Computed values

According to harmonic transition-state theory on RPBE//rev-vdW-DF2, the reaction Ru(CH2CHCHCH2)(PhEt)* → Ru(PhEt)* + CH2CHCHCH2* on Ru(0001) precovered with 7.5 CO per nm² (1.59 nm² cell, PhEt: ethylbenzene) (remark: a lower path may have been missed; only an estimate, as no saddle converged; may be too fast, as any rise to the separated fragments isn't counted) has a log10 of the probability of reaction per impinging gas molecule at 300 °C, provided the layer does not block it of -34.5.